Calculated properties

orthorhombic hafnium zirconium niobium sulfide HfZr$_2$NbS$_8$ [C222, orthorhombic] | MACE-MPA-0 (machine-learned potential) (remark: without LO-TO splitting) | highest optical phonon frequency at Γ: 363 1/cm
chalcopyrite AgAlSe$_2$, -0.5% isotropic strain within the (001) plane | PBEsol | strain energy: 0.218 meV atom⁻¹ | average in-plane stress (σ$_{xx}$ + σ$_{yy}$)/2 (tensile > 0): -0.281 GPa